Calculated properties

| Compound | Symmetry | Theory | Remark | Magnetic moment per atom [Bohr magnetons per atom] |
|---|---|---|---|---|
| NbCoGe | F-43m, cubic | r²SCAN | - | 0.0 |
| Ga4As2O9 | P2/m, monoclinic | HSEsol | - | 0.0 |
| CsIr4Al3Sn | P4/nmm | r2SCAN+rVV10 | - | 0.0 |
| RbF·H2O | Cm, monoclinic | r2SCAN+rVV10 | - | 0.0 |
| Ni6IrSb | Fm-3m, cubic | r²SCAN | the magnetic order is undecided | 0.5 |
| Zr8W16O63Te | R3, rhombohedral | r²SCAN | - | 0.0 |
| CdBeO2 | I-42d, tetragonal | r²SCAN | - | 0.0 |
| SrZr4Al2C3 | P-3m1, trigonal | r²SCAN | - | 0.0 |
| In3SbAsP | Cm, monoclinic | r2SCAN+rVV10 | - | 0.0 |
| SrSb(HTeO6)(OH)F | P21/c | r²SCAN | - | 0.0 |
| Sr2TeF2 | P-3m1, trigonal | r2SCAN+rVV10 | - | 0.0 |
| PbO2 | Fm-3m, cubic | r²SCAN | - | 0.0 |
| Ho2Pt | Pnma, orthorhombic | PBEsol | 4f moments left out | 0.0 |
| KLaZn2Sb2O | P4/nmm, tetragonal | r2SCAN+rVV10 | - | 0.0 |
| Cu3AsTe4 | P63mc, hexagonal | r²SCAN | - | 0.0 |
| TlLaSe2 | R-3m, rhombohedral | r²SCAN | - | 0.0 |
| SrPt3O6 | Cmmm, orthorhombic | r²SCAN | - | 0.0 |
| Dy2MgSiO6 | P21/c | r²SCAN | 4f moments left out | 0.0 |
| NaLiZn2Ga2Si6S6 | C2/m, monoclinic | r2SCAN+rVV10 | - | 0.0 |
| Pr3AsO6 | Cmc21, orthorhombic | r²SCAN | 4f moments left out | 0.0 |
| TmPt4In | F-43m, cubic | r²SCAN | 4f moments left out | 0.0 |
| Cr8PaSn7GeAs7O48 | Cmm2, orthorhombic | HSE06 | the magnetic order is undecided | 0.1 |
| Y3RhSb3 | P3m1 | PBEsol | - | 0.0 |
| TiGeF6 | P-1 | r²SCAN | - | 0.0 |